Simulation summary

Within r2SCAN, SnSi5N8 (Pm) is found to have a density of 3.897 g/cc, a mean NN distance of 1.748 angstrom, a lattice constant a of 7.715 angstrom, a unit-cell parameter b of 2.985 angstrom, a unit cell dimension c of 7.855 angstrom and a conventional-cell β of 119.0 degrees.
Within PBE, orthorhombic Hf$_3$C$_2$N (#71) is found to have a density of 12.95 g/cc, a mean NN distance of 2.297 angstrom, a lattice constant a of 3.263 angstrom, a unit-cell parameter b of 4.606 angstrom, a unit cell dimension c of 9.788 angstrom and an average nearest-neighbor distance around N (CN = 6) of 2.313 angstrom.
L12 Fe$_3$Ni was studied in PBEsol, where its density equals 8.935 g/cc, its mean NN distance equals 2.459 angstrom, its lattice constant a equals 3.477 angstrom, its average nearest-neighbor distance around Fe (CN = 12) equals 2.459 angstrom and its average nearest-neighbor distance around Ni (CN = 12) equals 2.459 angstrom.
Within PBEsol, ZnCd3 (Immm) is found to have a density of 8.191 g/cc, a mean NN distance of 2.796 angstrom, a lattice constant a of 2.877 angstrom, a unit-cell parameter b of 4.630 angstrom, a unit cell dimension c of 12.26 angstrom and an average nearest-neighbor distance around Zn (CN = 12) of 3.064 angstrom.
trigonal LiNbO$_3$ was studied in PBEsol, where its density equals 4.667 g/cc, its mean NN distance equals 1.916 angstrom, its lattice constant a equals 5.134 angstrom, its unit cell dimension c equals 13.82 angstrom and its average nearest-neighbor distance around Nb (CN = 6) equals 1.999 angstrom. Experimentally, it has a density of 4700 kg/m³ (single crystal, trigonal 3m) and a = 5.147, c = 13.856 Å (trigonal, distorted ilmenite type, single crystal).
orthorhombic TaNbO$_5$ (#31) was studied in PBEsol, where its density equals 6.068 g/cc, its mean NN distance equals 1.879 angstrom, its lattice constant a equals 3.831 angstrom, its unit-cell parameter b equals 3.906 angstrom, its unit cell dimension c equals 12.94 angstrom and its average nearest-neighbor distance around Ta (CN = 6) equals 1.991 angstrom.
tetragonal Hf$_3$ZrSi$_4$Se$_2$S$_2$ (#107) was studied in PBEsol, where its density equals 7.804 g/cc, its mean NN distance equals 2.614 angstrom, its lattice constant a equals 4.982 angstrom, its unit cell dimension c equals 16.48 angstrom, its average nearest-neighbor distance around Zr (CN = 9) equals 2.741 angstrom and its average nearest-neighbor distance around Hf (CN = 9) equals 2.757 angstrom.
In3AlO6 (Cm) was studied in PBEsol, where its density equals 6.098 g/cc, its mean NN distance equals 1.966 angstrom, its lattice constant a equals 12.87 angstrom, its unit-cell parameter b equals 3.302 angstrom, its unit cell dimension c equals 6.025 angstrom and its conventional-cell β equals 96.26 degrees.
monoclinic BaLaBiCl$_8$ (#5) was studied in PBEsol, where its density equals 4.517 g/cc, its mean NN distance equals 2.859 angstrom, its lattice constant a equals 8.594 angstrom, its unit-cell parameter b equals 12.60 angstrom, its unit cell dimension c equals 5.367 angstrom and its conventional-cell β equals 103.4 degrees.
monoclinic Al$_7$InGa$_2$As$_4$Sb$_6$ (#6) was studied in r2SCAN, where its density equals 4.498 g/cc, its mean NN distance equals 2.568 angstrom, its lattice constant a equals 7.360 angstrom, its unit-cell parameter b equals 4.263 angstrom, its unit cell dimension c equals 17.50 angstrom and its conventional-cell β equals 97.98 degrees.
Within PBEsol, orthorhombic In$_4$GaSbAs$_4$ (#44) is found to have a density of 5.607 g/cc, a mean NN distance of 2.583 angstrom, a lattice constant a of 4.315 angstrom, a unit-cell parameter b of 21.46 angstrom, a unit cell dimension c of 6.081 angstrom and an average nearest-neighbor distance around Sb (CN = 4) of 2.718 angstrom.
tetragonal Cs$_2$TiBrICl$_4$ (#107) was studied in LDA, where its density equals 4.180 g/cc, its mean NN distance equals 2.655 angstrom, its lattice constant a equals 7.393 angstrom, its unit cell dimension c equals 9.629 angstrom, its mean shortest distance from I to any other atom equals 2.747 angstrom and its mean shortest distance from Cl to any other atom equals 2.317 angstrom.
monoclinic Ge$_2$Sn$_3$SiN$_8$ (#8) was studied in PBE, where its density equals 6.535 g/cc, its mean NN distance equals 1.981 angstrom, its lattice constant a equals 10.57 angstrom, its unit-cell parameter b equals 6.177 angstrom, its unit cell dimension c equals 6.105 angstrom and its conventional-cell β equals 125.1 degrees.
SnPb2Mg3Se6 (C2/m) was studied in PBE, where its density equals 5.942 g/cc, its mean NN distance equals 2.859 angstrom, its lattice constant a equals 7.136 angstrom, its unit-cell parameter b equals 12.36 angstrom, its unit cell dimension c equals 7.244 angstrom and its conventional-cell β equals 109.2 degrees.
Si3Ge3N8 (R-3m) was studied in PBEsol, where its density equals 5.412 g/cc, its mean NN distance equals 1.884 angstrom, its lattice constant a equals 5.633 angstrom, its unit cell dimension c equals 13.88 angstrom, its average nearest-neighbor distance around Si (CN = 4) equals 1.890 angstrom and its average nearest-neighbor distance around Ge (CN = 4) equals 1.905 angstrom.
Within PBEsol, rhombohedral MgCdAlGa$_3$O$_8$ (#160) is found to have a density of 5.516 g/cc, a mean NN distance of 1.971 angstrom, a lattice constant a of 6.000 angstrom, a unit cell dimension c of 14.51 angstrom, an average nearest-neighbor distance around Ga (CN = 6) of 2.008 angstrom and an average nearest-neighbor distance around Al (CN = 6) of 1.943 angstrom.
Sc3CuS3TeSe (P-6) was studied in PBE, where its density equals 2.946 g/cc, its mean NN distance equals 2.397 angstrom, its lattice constant a equals 8.874 angstrom, its unit cell dimension c equals 4.142 angstrom, its average nearest-neighbor distance around Se (CN = 3) equals 2.624 angstrom and its average nearest-neighbor distance around Te (CN = 3) equals 2.870 angstrom.
Within r2SCAN, orthorhombic Fe$_4$Cu$_2$PtNi (#38) is found to have a density of 10.27 g/cc, a mean NN distance of 2.515 angstrom, a lattice constant a of 4.209 angstrom, a unit-cell parameter b of 5.064 angstrom, a unit cell dimension c of 9.167 angstrom and an average nearest-neighbor distance around Fe (CN = 12) of 2.584 angstrom.
orthorhombic Si$_3$Ge$_2$C$_3$ (#35) was studied in PBE, where its density equals 4.044 g/cc, its mean NN distance equals 2.024 angstrom, its lattice constant a equals 6.704 angstrom, its unit-cell parameter b equals 6.812 angstrom, its unit cell dimension c equals 4.775 angstrom and its average nearest-neighbor distance around Si (CN = 4) equals 2.096 angstrom.
Within PBEsol, cubic ZrSn$_3$C$_4$ (#215) is found to have a density of 6.409 g/cc, a mean NN distance of 2.181 angstrom, a lattice constant a of 5.044 angstrom, an average nearest-neighbor distance around Zr (CN = 4) of 2.178 angstrom and an average nearest-neighbor distance around Sn (CN = 4) of 2.186 angstrom.
tetragonal KAg$_2$NbS$_4$ (#121) was studied in PBE, where its density equals 3.801 g/cc, its mean NN distance equals 2.478 angstrom and its average nearest-neighbor distance around Nb (CN = 4) equals 2.298 angstrom.
Within PBE, monoclinic Ni$_3$PtGeSi$_3$ (#6) is found to have a density of 8.166 g/cc, a mean NN distance of 2.345 angstrom, a lattice constant a of 5.328 angstrom, a unit-cell parameter b of 3.457 angstrom, a unit cell dimension c of 5.830 angstrom and a conventional-cell β of 90.11 degrees.
Within PBEsol, Al3GaSb3As (R3m) is found to have a density of 4.461 g/cc, a mean NN distance of 2.560 angstrom, a lattice constant a of 8.538 angstrom, a unit cell dimension c of 10.45 angstrom, an average nearest-neighbor distance around Sb (CN = 4) of 2.649 angstrom and an average nearest-neighbor distance around As (CN = 4) of 2.513 angstrom.
Within PBE, Sb4SeSTe4 (Pm, #6) is found to have a density of 5.581 g/cc, a mean NN distance of 2.828 angstrom, a lattice constant a of 7.342 angstrom, a unit-cell parameter b of 4.231 angstrom, a unit cell dimension c of 10.88 angstrom and a conventional-cell β of 102.7 degrees.